| compound | symmetry | method | result | expt. |
|---|---|---|---|---|
| ZnAs2O4 | P21/c | r2SCAN+rVV10 shifted to the HSE06 gap | refractive index at long wavelengths 1.95; electronic permittivity 3.78; refractive index at 589 nm 1.99; birefringence at long wavelengths 0.072; birefringence at 589 nm 0.079; Abbe number 30 | refractive index 1.88 (leiteite, single crystal, at 589 nm, middle principal value) |
| Sc2HfIr9 | P4/mmm | DFT (r2SCAN) | permittivity at 633 nm (ε1) -6.2; permittivity at 633 nm (ε2) 28 | - |
| AlPtIrMn | I-4m2 | DFT (r2SCAN) | computed band gap 0.00 eV | - |
| RhNaKCl6 | P312 | hybrid DFT (HSE06) | computed least direct gap 1.50 eV | - |
| Sn4V6Zr | R-3m | DFT (r2SCAN) | mean Bader charge (Zr) 1.39 e; mean Bader charge (V) 0.52 e; mean Bader charge (Sn) -1.13 e | - |
| In7Pt4Sr3 | C2/m | DFT (r2SCAN) | states at the Fermi level 0.38 per eV per atom | - |
| MgSc2Y | P4mm | DFT (r2SCAN) | absorption of a small sphere in water (400 to 700 nm) 22 μm²/μm³; absorption of a small sphere in water (700 to 1350 nm) 6.7 μm²/μm³ | - |
| NbTa2ZrB4 | Pmm2 | DFT (r2SCAN) | absorption of a small sphere in water (400 to 700 nm) 13 μm²/μm³; absorption of a small sphere in water (700 to 1350 nm) 4.6 μm²/μm³ | - |
| K4SrP2S8 | Ibam | r2SCAN+rVV10 | electron density of states mass 3.4 m_e; effective density of conduction states at 300 K 1.5e+20 per cm³; distance to the next conduction band 0.00 eV; hole mass 3.2 m_e; hole density of states mass 5.5 m_e; effective density of valence states at 300 K 3.3e+20 per cm³ | - |
| ScNiZn2 | Cmcm | DFT (r2SCAN) | colour CIELAB (L*) 80; colour CIELAB (a*) -2; colour CIELAB (b*) -3; colour CIELAB (C*) 3 | - |
| SmBr2F | R3m | r2SCAN+rVV10 | nearest neighbours (Sm–F) 2.33 Å; nearest neighbours (Sm–Br) 3.03 Å | - |
| C15H13ClO4 | P-1 | r2SCAN+rVV10 | formation energy -0.27 eV per atom | - |